Calculated properties

* antifluorite Ir2P, (111) slab, film thickness 16.1 Å: DFT (PBEsol) (remark: doubtful: it includes the strain energy of another functional's geometry) surface energy 2.20 J/m²
* Ti3HfN4 (C2/m), (010) slab, film thickness 7.6 Å: DFT (PBE) (remark: doubtful: it includes the strain energy of another functional's geometry) surface energy 2.75 J/m²
* pyrite-type PdAs2, (001) slab, film thickness 11.9 Å: DFT-LDA surface energy 1.09 J/m²
* Zn5SSe4 (I-4m2), (100) slab, film thickness 4.0 Å: DFT (PBEsol) surface energy 0.35 J/m²
* HgCuZr4 (P4/mmm), (101) slab, film thickness 12.4 Å: DFT (PBE) surface energy 1.67 J/m²
* NiTiSi2 (Pmn21), (100) slab, film thickness 5.7 Å: MACE-MPA-0 (machine-learned potential) surface energy 1.55 J/m²
* GaW4S8 (F-43m), (001) slab, film thickness 4.9 Å: DFT (PBE) surface energy 0.43 J/m²
* GaScO3 (Pnma), (001) slab, film thickness 7.5 Å: DFT (r2SCAN) surface energy 1.67 J/m²
* Pt2Al3 (P-3m1), (10-10) surface, 7.3 Å film: DFT (PBEsol) surface energy 2.06 J/m²
* CdAg2Mg (Fm-3m), (110) slab, film thickness 9.3 Å: MACE-MPA-0 (machine-learned potential) surface energy 0.72 J/m²
* AlInAsSb (R3m), (11-20) slab, film thickness 4.4 Å: DFT (PBEsol) (remark: doubtful: it includes the strain energy of another functional's geometry) surface energy 0.49 J/m²
* SnGeTe2 (Cm), (010) slab, film thickness 4.3 Å: DFT (PBEsol) surface energy 0.27 J/m²
* Si2SnGe (P4/mmm), (110) slab, film thickness 13.6 Å: DFT (PBEsol) (remark: doubtful: it includes the strain energy of another functional's geometry) surface energy 0.53 J/m²
* GaInSbAs (P3m1), (11-20) slab, film thickness 4.3 Å: PET-MAD-S 1.6 (machine-learned potential) surface energy 0.34 J/m²
* SnCu2Ag (P21/m), (010) slab, film thickness 8.9 Å: revPBE surface energy 0.77 J/m²
* GaP, (110) slab, film thickness 7.7 Å: PBE+D4 (remark: doubtful: it includes the strain energy of another functional's geometry) surface energy 1.08 J/m²; vs experiment: surface energy = 1.5 J/m² (single crystal, (110) face, indentation bend fracture)
* Al2InN2As (P3m1), (11-20) slab, film thickness 8.7 Å: DFT (PBE) (remark: doubtful: it includes the strain energy of another functional's geometry) surface energy 0.41 J/m²
* Zr2HfN3 (I4/mmm), (001) slab, film thickness 13.7 Å: WC (remark: doubtful: it includes the strain energy of another functional's geometry) surface energy 1.73 J/m²
* CaFe2P2 (I4/mmm), (100) surface, 5.7 Å film: MACE-MPA-0 (machine-learned potential) surface energy 1.78 J/m²
* WN (P63mc), (10-10) slab, film thickness 5.0 Å: r²SCAN+rVV10 (remark: doubtful: it includes the strain energy of another functional's geometry) surface energy 1.44 J/m²
* Cu3AgO2 (Cmce), (110) slab, film thickness 8.8 Å: MACE-MPA-0+D3(BJ) (machine-learned potential) (remark: doubtful: the cells may differ in a second way, such as a distortion that only some of them made, so their differences needn't come from the stated change) surface energy 1.09 J/m²
* delafossite CoPdO2, (11-20) slab, film thickness 7.2 Å: DFT (PBEsol) (remark: doubtful: it includes the strain energy of another functional's geometry) surface energy 1.80 J/m²
* InCr2 (I4/mmm), (110) slab, film thickness 8.5 Å: DFT (PBEsol) surface energy 1.61 J/m²
* Ti4O5 (I4/m), (100) surface, 13.3 Å film: DFT (PBE) surface energy 1.23 J/m²